Calculated properties

We ran LDA on Sr4IrO6 [R-3c] and found that its largest spin moment on one atom is 0.544 μB.

We ran HISS on the (001) surface of V4SbSe8 [F-43m] (15.3 Å film) and found that its largest spin moment on one atom is 2.092 μB.

When Ba3VO6 [Cmc21] is calculated with r²SCAN, the largest spin moment on one atom is 0.514 μB.

We ran HSE on ThCrS3 (100) [Pnma] (7.1 Å film) (remark: not the ground state) and found that its largest spin moment on one atom is 3.395 μB.